Computed values

With optB88-vdW, we obtain for a neutral interstitial H atom in Zr4GeP2 [P21/m] (pure-element reservoirs, 28-atom supercell) (remark: doubtful: it includes the strain energy of another functional's geometry) a defect formation enthalpy ΔH_f of -0.89 eV.

Calculations on Fe6Ga4Si3Ge5 [Amm2] with PBEsol yield a ΔE_f of -0.26 eV atom⁻¹.

With HSE06, we obtain for Ga substituting for Si in LiNi2Si [Fm-3m] (1 in 8) a N(E) within ~0.4 eV of E_F of 0.432 states/eV per atom.

Calculations on a Li-on-Al substitution (next to 6 Al and 8 Ru) in Ru2Al3 intermetallic [I4/mmm] (1 out of 15) with r2SCAN-L yield a N(E) within ~0.4 eV of E_F of 0.451 states/eV per atom.

With PET-OMat-S (machine-learned potential), we obtain for the (11-20) surface plane of tantalum tungsten molybdenum carbide TaWMo2C4 [P3m1] (thickness t = 5.8 Å) a surface energy per unit area of 3.23 J/m².

Calculations on a Zn-on-Mn substitution in Heusler MnCo2Sn (1 out of 8) with r2SCAN yield a N(E) within ~0.4 eV of E_F of 0.553 states/eV per atom, a spin polarization P close to the Fermi level of -10.84 %, a net μ_spin per cell of 39 μ_B and a maximum local spin moment of 3.514 μ_B.

Calculations on the neutral Cd vacancy in magnesium cadmium zinc oxide Mg2CdZn5O8 [P3m1] (pure-element reservoirs, 64-atom supercell) with r2SCAN+D4 (remark: doubtful: a reported test of magnetic order or of stability may not show what is said of it) yield a defect formation enthalpy ΔH_f of 4.53 eV.

With HSE06, we obtain for the (110) surface plane of MgTiAuAg intermetallic [F-43m] (thickness t = 6.8 Å) an E_vac − E_F of 4.03 eV.

With r2SCAN, we obtain for MgIn2ZnSn2 intermetallic [Ibam] a volume per atom of 24.6 A^3/atom.

With r2SCAN, we obtain for Fe2Co2PtNi7 intermetallic [P4/mmm] an a of 3.550 Å and a length of lattice vector c of 10.69 Å.

Calculations on the (110) surface plane of magnesium manganese fluoride MgMnF4 [C2/c] (thickness t = 9.2 Å) with r2SCAN+rVV10 yield a maximum local spin moment of 4.445 μ_B.

Calculations on the (110) surface of Ge3Si [I-42d] (11.9 Å film, hydrogen-capped) with PBEsol yield a conduction band minimum below the vacuum level of 3.45 eV.